Calculated properties

At the r2SCAN+U level, wulfenite (MoPbO4) (temperature: 300) shows a largest principal value of the r2SCAN+U BTE lattice thermal conductivity tensor at 300 K of 1.40 W/(m·K), a r2SCAN+U BTE mean phonon thermal conductivity at 300 K neglecting phonon-isotope scattering of 1.33 W/(m·K), a four-phonon contribution to the total scattering rate of heat-carrying phonons at 300 K (BTE, r2SCAN+U) of 18.8 %, a thermal-conductivity-weighted median phonon mean free path Λ50 at 300 K (Boltzmann transport, r2SCAN with Hubbard U) of 3.5 nm, a κL along a at 300 K (BTE, r2SCAN+U) of 1.40 W/(m·K) and a r2SCAN+U phonon thermal conductivity in the b direction at 300 K from the Boltzmann transport equation of 1.40 W/(m·K). Experimentally, it has a thermal conductivity of 1.5 W/(m K) (scheelite, single crystal, 298 K).